DFT results

[r²SCAN+rVV10] 180° ferroelectric domain wall parallel to (010) in the polar orthorhombic (Pca2_1) phase of Hf0.806Ce0.194O2, tetragonal distortion of equal sign in both domains, polar layers at the same height, 1 random configuration, cell size 216 sites: l_av(Hf), domain interior = 2.154 angstrom, l_av(Ce), domain interior = 2.290 angstrom, mean Hf bond length at the domain wall = 2.154 angstrom, mean Ce bond length at the domain wall = 2.318 angstrom
[r²SCAN+rVV10] Cr-doped tetragonal (P42/nmc) Hf0.5Zr0.5O2 with Cr on 12.5% of cation sites and compensating vacancies on 3.12% of O sites, fully relaxed Hf14Zr14Cr4O62 supercell, one special quasi-random structure (remark: the tetragonal cell is distorted, and is tetragonal only on average): mean interatomic distance from Hf to its bonded neighbors = 2.129 angstrom